Calculated properties

- monoclinic (P21/c) ZrO2 with Ge on 6.25% of the cation sites, clamped to the polar phase's (001) plane at -1% biaxial strain, in its own lowest orientation, one quasi-random Zr30Ge2O64 cell: r2SCAN+rVV10 mean Bader charge of Ge 2.52 e, mean Bader charge of Zr 2.68 e, mean Bader charge of O -1.33 e